First-principles data

aminated (001) surface of monoclinic HfO2 with bridging NH2 and OH densities of 3.8 and 3.8 nm⁻², respectively, reaction MoOCl4 → MoOCl3* + Cl*, 1.06 nm² cell by optB88-vdW//r²SCAN+rVV10 (remark: not checked against measurements; the slab has a lower form) -> reaction energy (from the separated reactants to the adsorbed products) -1.49 eV